First-principles data

Compound & Symmetry & Case & Functional & Result \\
\hline
ZnInGaS$_{4}$ & I$\bar{4}$ & temperature: 300, doping: 19 & a constant relaxation time in r2SCAN & S (n$_{e}$ = 10¹⁹ cm⁻³, T = 300 K, constant τ) -133 uV/K; thermoelectric power from the band structure alone for 10¹⁹ holes/cm³ at 300 K 483 uV/K \\
bismuth trisulfide (Bi$_{2}$S$_{3}$) & R$\bar{3}$m & temperature: 300, bands: hse06, doping: 19 & Boltzmann transport at a constant relaxation time (r2SCAN's bands fitted to HSE06's, with spin-orbit coupling) & S (n$_{e}$ = 10¹⁹ cm⁻³, T = 300 K, constant τ) -174 uV/K; transport effective mass at an electron density of 10¹⁹ cm⁻³ and 300 K 0.28 m_e; Fermi surface complexity factor at an electron concentration of 10¹⁹ cm⁻³ and 300 K 1.4; doping-optimized n-type power factor at 300 K for a 10 fs scattering time 3.4 μW/(cm K²); maximum n-type power factor along the best axis at 300 K (τ = 10 fs) 5.1 μW/(cm K²); n-type PF_best/PF_worst at 300 K and the optimal doping for the best axis 808.9 \\
Hf$_{2}$SnN$_{4}$ & Fd$\bar{3}$m & temperature: 300, bands: hse06, doping: 19 & Boltzmann transport at a constant relaxation time (r2SCAN's bands fitted to HSE06's, with spin-orbit coupling) & S (n$_{e}$ = 10¹⁹ cm⁻³, T = 300 K, constant τ) -100 uV/K; transport effective mass at an electron density of 10¹⁹ cm⁻³ and 300 K 0.19 m_e; Fermi surface complexity factor at an electron concentration of 10¹⁹ cm⁻³ and 300 K 0.8; doping-optimized n-type power factor at 300 K for a 10 fs scattering time 1.6 μW/(cm K²); maximum n-type power factor along the best axis at 300 K (τ = 10 fs) 1.6 μW/(cm K²); n-type PF_best/PF_worst at 300 K and the optimal doping for the best axis 1.0 \\
CaGaTeBr$_{3}$ & P3m1 & temperature: 300, doping: 19 & a constant relaxation time in r2SCAN with spin-orbit coupling & S (n$_{e}$ = 10¹⁹ cm⁻³, T = 300 K, constant τ) -325 uV/K; thermoelectric power from the band structure alone for 10¹⁹ holes/cm³ at 300 K 236 uV/K \\